θ-TaN(0001), with a full layer of NH in the places of the next N, Mo atom (in ClMoO2; bonded to 2 O and Cl, and to N of the surface) of the adsorbed product of the step N-H* + MoO2Cl2 → N-MoO2Cl* + HCl, coverage 1.12 × 10¹⁴ cm⁻² by RPBE ΔSCF on r2SCAN+rVV10 geometries (remark: not checked against measurements; an idealized termination; the program warned about the relaxation's electronic state; the slab is probably too thin, so it may be 0.4 eV off; the product may have lower forms; less sure for a transition metal in a compound) → work-function-corrected Mo 3d5/2 BE shift (adsorbate-free surface Φ added) relative to Mo coordinated by 2 O and 2 Cl in gas-phase MoO2Cl2 -6.31 eV